Computed values

Q: What does LAK on r2SCAN geometries give for a Zn atom (bonded to 4 O; 3.22 Å from the defect) at interstitial H (charge -1; as H on metal; nearest metals Ga at 1.8 Å, In at 1.8 Å, Zn at 2.5 Å, In at 2.8 Å and Ga at 2.8 Å) in amorphous In-Ga-Zn oxide (In:Ga:Zn = 4:2:3) (remark: such values missed their lab check; a learned potential made the glass; usually not the lowest form at this charge)?
A: The ⁶⁷Zn quadrupolar coupling constant C_Q is -5.4 MHz.

Task: estimate the HSE06 on r2SCAN geometries result for a Zn atom (bonded to 4 O; 2.60 Å from the defect) at interstitial H (charge +1; as a hydroxyl; nearest metals Zn at 2.5 Å, Zn at 2.6 Å, Zn at 2.6 Å, In at 2.7 Å and In at 3.2 Å) in amorphous InGaZnO4 of low density (5.24 g/cm³) (remark: such values missed their lab check; a learned potential made the glass; includes a lasting rearrangement of the glass; the sign means little, as η is near 1).
Answer: ⁶⁷Zn quadrupolar coupling constant C_Q -12.1 MHz